Calculated properties

DFT (r2SCAN) predicts that the Y2Co12P7(10-10) surface (space group P-6, hexagonal) (terminated by CoP over Co) has a work function of 4.69 eV.
DFT (r2SCAN) gives the ZrOsGe(0001) surface (space group P-62m, hexagonal) (terminated by Zr3Ge over Os3Ge2) a work function of 3.77 eV.
DFT (r2SCAN) predicts that the La5RuSn2(110) surface (space group Pbam, orthorhombic) (terminated by La over La and Sn) has a work function of 2.58 eV.
DFT (r2SCAN) gives the LaCo5(110) surface (space group Imma, orthorhombic) (terminated by Co over LaCo2) a work function of 3.54 eV.
r²SCAN+rVV10 gives the RhBi3(001) surface (space group Pnma, orthorhombic) (terminated by Bi over Bi and Bi) a work function of 3.94 eV.
r²SCAN+rVV10 predicts that the anti-Th3P4-type La4Bi3(100) surface (terminated by Bi over 2 La) has a work function of 3.32 eV.
DFT (r2SCAN) predicts that the SrB6(100) surface (space group Pm-3m, cubic) (terminated by B over 4 B) has a work function of 4.04 eV. When SrB6 (Pm-3m) is measured, the work function is 2.67 eV (Richardson constant 0.14 A/cm2K2).
DFT (r2SCAN) predicts that the A15 Nb3Ge(100) surface (space group Pm-3n, cubic) (terminated by Nb2Ge over Nb) has a work function of 4.02 eV.
DFT (r2SCAN) predicts that the ordered BeSn0.5Ge0.5P2(101) surface (space group I-4, tetragonal) (terminated by Be over P) has a work function of 5.20 eV.
DFT (r2SCAN) predicts that the CoSn2(110) surface (space group I4/mcm, tetragonal) (terminated by half a plane of Sn over Sn) has a work function of 4.62 eV.
DFT (r2SCAN) predicts that the BaIn(001) surface (space group Cmcm, orthorhombic) (terminated by BaIn over BaIn) has a work function of 2.69 eV.
DFT (r2SCAN) predicts that the Dy2CoGa8(100) surface (space group P4/mmm, tetragonal) (terminated by Dy2CoGa3 over 5 Ga) has a work function of 3.65 eV.
DFT (r2SCAN) predicts that the HfAg(100) surface (space group P4/nmm, tetragonal) (terminated by half a plane of HfAg over HfAg) has a work function of 3.44 eV.
DFT (r2SCAN) gives the LaIr3Ge2(10-10) surface (space group P6/mmm, hexagonal) (terminated by Ge over 2 Ir) a work function of 4.87 eV.
DFT (r2SCAN) gives the FeNi4(101) surface (space group I4/m, tetragonal) (terminated by Ni over Ni, Ni and Ni) a work function of 4.39 eV. Measurements on FeNi4 (Fm-3m) find a work function of 5 eV.
DFT (r2SCAN) predicts that the FePt2Zn(102) surface (space group P4/mmm, tetragonal) (terminated by FePt2Zn over FePt2Zn) has a work function of 5.00 eV.